Calculated properties

transition-state theory on rev-vdW-DF2//r2SCAN+rVV10 gives the reaction [C2H2N3]* + Ru(tmm)(CO)3 → [C2H2N3]Ru(tmm)(CO)2* + CO (Ru(tmm)(CO)3 = tricarbonyl(trimethylenemethane)ruthenium) at a full inhibitor layer of 1,2,4-triazole (bound by triazole + OH* → C2H2N3* + H2O; 3.4 per nm²) on amorphous SiO2 surface bearing 4.1 OH groups per nm² (1.45 nm² slab cell, gas phase at 10 Pa) (remark: not checked against measurements; an unconfirmed saddle; one patch of a glass that a learned potential made; the slab has a lower form; with estimated vibrations) an Arrhenius activation energy for reaction from the adsorbed state (250 °C) of 1.72 eV, a log10 k_fwd (k_fwd in s⁻¹, adsorbed reactant) at 250 °C of -4.7, a log10 of the backward rate constant (s⁻¹) at 250 °C of 4.6 and a log10 of the reactive sticking coefficient at 250 °C of -18.4.
DFT-PBEsol predicts that the Σ27 (552)[1-10] symmetric tilt grain boundary in CsCl-type RhAl (remark: not checked against measurements) has a GB energy of 1.656 J/m2.
ωB97M-V//ωB97X-D3(BJ) predicts that the removal of one nitrogen atom from an isolated HC3N molecule to leave CHCC (parent molecule: cyanoacetylene) (remark: not checked against measurements) has an energy required to break the bond at T = 0 K of 8.37 eV.
r2SCAN+rVV10 gives a full inhibitor layer of pinacolborane (bound by HBpin → BC6H12O2* + ½ H2) on Ru (0001), bare (A = 1.57 nm², θ = 2.5 molecules nm⁻²) a mean surface-adsorbate B-Ru bond length of 2.29 angstrom, a mean surface-adsorbate C-Ru bond length of 2.28 angstrom, a mean surface-adsorbate O-Ru bond length of 2.26 angstrom, an average total Bader charge of the largest chemisorbed fragment of a molecule of -0.62 e and a change in the cell's dipole moment from the uninhibited surface (positive if its positive end points outward) of 1.80 e Å.
DFT (LDA) predicts that polar orthorhombic (Pca21) ZrO2 with Zn on 9.38% of the cation sites and compensating vacancies on 4.69% of the O sites (stress-free, one quasi-random Zr29Zn3O61 cell) (remark: not checked against measurements) has a Hill bulk modulus, BH of 207 GPa and a shear modulus (Voigt–Reuss–Hill average) of 82 GPa.
HSE06 at r2SCAN's lattice gives interstitial H in zinc-blende GaP (F-43m) (charge -1, C3v symmetry, local vibrational mode: the 2nd highest of 2, a bend or wag of H across its bond to Ga, 2-fold degenerate) a vibrational wavenumber in the harmonic approximation using a cell with 64 sites and a single k point of 838 1/cm.
a mean-field microkinetic model on RPBE//rev-vdW-DF2 (worse than guessing on published processes) gives thermal ALD of MoSi2 on Si-terminated tetragonal MoSi2(112) from MoF5, then SiH4 (doses: 10 Pa for 2 s then 100 Pa for 10 s, with 5 s purges) (remark: this model missed its lab check; growth from the precursor alone may be false; saturation is unsure, as dense layers rebuild the surface; no growth of MoSi2; that may be false, as this functional puts deposition too far uphill) a net Mo loading per cycle at T = 100 °C of 0.00 atoms/nm², a net Si loading per cycle at T = 100 °C of 0.00 atoms/nm², a net Mo loading per cycle at T = 300 °C of 0.00 atoms/nm² and a net Si loading per cycle at T = 300 °C of 0.00 atoms/nm².
rev-vdW-DF2//r2SCAN+rVV10 predicts that SiH2Cl2/fluorinated rutile-TiO2(110) (F_t 5.2 nm⁻², F_br 5.2 nm⁻²) (coverage 0.87 per nm², reacted: split into SiHF2Cl (with F2 from the surface, unbound) and HCl (unbound), 1 Si-H and 1 Si-Cl bonds opened and 1 Cl-H bond formed) (remark: not checked against measurements; electrons probably enter the slab's conduction band, so it's sensitive to the cell and method; depends on the slab's thickness; the surface is metastable, as it has a lower form; other products may be lower) has an adsorption energy with surface reaction, referenced to the gas-phase molecule (exothermic negative) of -1.86 eV.
PBEsol ΔSCF on HSE06 geometries gives the mean line of the regular Hf atoms inside the amorphous Hf0.5Zr0.5O2 in a stack of amorphous Hf0.5Zr0.5O2 on amorphous SiO2 (remark: one small model of the interface) a ΔEB(Hf 4f) relative to HfF4(g) (solid from E_VBM of a-Hf0.5Zr0.5O2, gas from E_vac) of -10.43 eV.
r2SCAN with semicore states gives an In atom (bonded to 5 O at 2.07 to 2.17 Å) in amorphous InGaZnO4 of low density (4.75 g/cm³) (defect-free, quenched sample 8) (remark: such values missed their lab check, which had only other elements; a learned potential made the glass) a QCC C_Q for In-115 of -112 MHz.
ωB97X-D3(BJ) predicts that the transition state of the gas-phase oxidative addition Ru(dmbd)(CO)2 + Si2H6 → Ru(SiH3)2(dmbd)(CO)2 (singlet path; dmbd: 2,3-dimethylbutadiene) has a magnitude of ν_imag of 344 1/cm and a Σq_Hirshfeld (atoms of reactant 1) of 0.07 e.
PBE0-D3(BJ)/SMD//B3LYP-D4 gives the Ge-N bond-breaking reaction in wet etching of an oxidized germanium nitride surface (modeled as the cluster Ge(OH)3-NHGe(OH)3) by aqueous HF (extra explicit waters: 3, etchant: 1 M, mechanism: associative, path: alternative to the lowest found) (remark: this method missed its lab check) a Δ‡G at 25 °C (greatest increase from the reactants or any preceding local minimum) of 31.8 kJ mol⁻¹.
RPBE ΔSCF on r2SCAN+rVV10 geometries gives a C atom (in C4H4S; bonded to H and C, and to 3 Co of the surface) of reacted thiophene (rearranged) on bare (0001)-oriented cobalt surface (adsorbed at a surface density of 1.19 × 10¹⁴ per cm²) (remark: not checked against measurements; other products may be lower) a core-level C 1s binding-energy shift (relative to C bonded to H, C and S in gaseous thiophene, after adding the adsorbate-free surface's work function) of -2.08 eV.
rev-vdW-DF2 with HSE06 band edges predicts that interstitial Cr in beta-Si3N4 (P63/m) (with the pure elements as reservoirs) (remark: a lower state may be missing; not checked against measurements) has a defect formation enthalpy with the Fermi energy at midgap of 3.67 eV and an equilibrium charge state for a mid-gap Fermi level of 1 e.
RPBE//rev-vdW-DF2 predicts that the reaction ring-C6* → chain-C6* on Si-terminated C54-TiSi2(111) (chain-C6: a chain of bare carbon atoms, ring-C6: a ring of bare carbon atoms) (remark: the surface itself rearranges) has an Ea from the adsorbed reactant of 1.09 eV.
r2SCAN+rVV10 gives wurtzite Zn0.67Mg0.33O:Y with 4.17% cation-site substitution and 2.08% of cation sites vacant for charge compensation (fully relaxed, single Zn29Mg16Y2O48 SQS) a volume per cation site of 23.73 Å³, a c/a of 1.547 and an average internal parameter u of 0.3967.
DFT-r2SCAN gives O-deficient site (V_O) with added F close to the a-Al2O3/a-InGaZnO4 interface (5.1 Å from interface 2 on the amorphous Al2O3 side) (remark: one site in one model; includes a wider rearrangement of the stack; a lower structure may be missing; not checked against measurements) an energy gain on capture of a free F atom (positive if bound), Fermi level at the a-InGaZnO4 valence band maximum of 2.87 eV, a binding energy with respect to atomic F (positive = exothermic binding) at EF = EV + Eg/2 of amorphous InGaZnO4 of 3.62 eV and a binding energy Eb referenced to an isolated F atom, positive for a bound state, for the Fermi level at the conduction band minimum of amorphous InGaZnO4 of 4.38 eV.
r2SCAN-D4//ωB97X-D3(BJ) predicts that the gas-phase dissociative electron attachment e⁻ + GeH2(NH2) → GeH2⁻ + NH2 (remark: not checked against measurements) has a minimum energy thermochemically required for the reaction at 0 K of 1.34 eV.
RPBE ΔSCF on r2SCAN+rVV10 geometries gives a surface Al atom (bonded to 6 Ni and 3 Al, and to Cl of the adsorbate; 0.1 Å above the adsorbate-free surface's top heavy atom) beside intact adsorbed MoOCl4 on clean NiAl(110) (adsorbed at a surface density of 1.08 × 10¹⁴ per cm²) (remark: its lab check passed, but had no case like this; may be in another magnetic state; its calibration, in a metal, may not carry over; at best metastable, as a reacted form is lower) a binding energy of the Al 2p3/2 photoemission line (zero at the Fermi level, calibrated using one measured line) of 72.86 eV.
ωB97X-D3(BJ) gives gaseous TiCl2(NMe2)2⁺ (doublet, cation of: dichlorobis(dimethylamido)titanium) a r(Ti-Cl) (center to ligand) of 2.166 angstrom, a shortest Ti–N bond length (central atom to ligand) of 1.850 angstrom, a max. central atom-ligand distance d(Ti-N) of 1.996 angstrom, a Cl-Ti-Cl bond angle of 117 deg, a smallest angle subtended at titanium by its chlorine and nitrogen neighbours of 108 deg and a widest Cl–Ti–N angle of 113 deg.
DFT-PBEsol predicts that the solute Ru on the (100) surface of Cu (Fm-3m) (unreconstructed, with the step along [011], on the vicinal (9 -1 1) surface with terraces 11.4 Å wide, one Ru per 7.6 Å of step, with Ru in place of a step-edge Cu atom) (remark: converged only to about 0.04 eV) has a change in work function (Φ − Φ_clean) of 0.11 eV.
DFT-r2SCAN predicts that a Ga atom (with a share of the trapped electrons; neighbours O at 1.82, 1.85 and 1.89 Å; nearest metal In at 2.89 Å; 1.63 Å from the defect) at an O vacancy (charge 0; the missing O was bonded to 2 In and 1 Ga; nearest metals Ga at 1.6 Å, In at 1.7 Å, In at 2.2 Å, Zn at 3.8 Å and In at 3.9 Å) in amorphous indium gallium zinc oxide with an atomic ratio of In:Ga:Zn = 2:1:1 (remark: not checked against measurements; a learned potential made the glass; with the core hole its sign may differ) has an initial-state ΔBE(Ga 1s) vs. the Ga mean in the defect-free film of 0.43 eV and an initial-state Ga 1s core-level binding energy shift relative to the same atom in the defect-free structure of 0.59 eV.
rev-vdW-DF2 predicts that the reaction H2* → 2 H* on Mo(110) precovered with 1.1 PhEt per nm² (1.75 nm² cell, PhEt: ethylbenzene) (remark: not checked against measurements; it may split as it lands) has an energy of reaction with all species adsorbed separately of -1.01 eV.
DFT (LDA) gives rutile TiO2 codoped with 1 Nd_Ti and 1 F_O per 8 f.u. (most stable of the configurations tested, unstressed P1 structure, axes as in ideal rutile with a ≤ b) (remark: not checked against measurements; the rutile cell is partly reconstructed) a cell length a of 4.840 angstrom, a unit-cell edge length b of 4.873 angstrom, a cell parameter along the c axis of 2.950 angstrom, a Vf.u. of 34.42 Å³ and a maximum deviation of the cell angles from 90° of 8.4 deg.